First-principles data

Task: estimate the PBEsol on HSE06 geometries result for an N vacancy with added F (charge 0; 2.2 Å into the GaN from the interface at the Ga face (0001) of GaN; nearest its centre are F at 0.0 Å, Ga at 1.9 Å and Ga at 1.9 Å) in a stack of pseudomorphic Al₀.₂₅Ga₀.₇₅N layer on a GaN(0001) substrate (remark: atoms' shifts narrowly missed their lab check; one small model of the interface; the alloy is an ordered stand-in).
Answer: defect-induced Ga 2p BE shift without final-state effects (one atom 2.8 Å from the defect center, higher signed value of the 2 site types there) 0.07 eV, defect-induced N 1s BE shift in the initial-state approximation (one atom, 2.8 Å from the defect center) 0.00 eV, defect-induced N 1s BE shift in the initial-state approximation (one atom, 2.9 Å from the defect center) 0.09 eV, defect-induced N 1s BE shift in the initial-state approximation (one atom, 3.0 Å from the defect center) 0.18 eV, defect-induced Ga 2p BE shift in the initial-state approximation (one atom, 3.1 Å from the defect center) 0.02 eV and defect-induced Ga 2p BE shift in the initial-state approximation (one atom, 3.2 Å from the defect center) 0.00 eV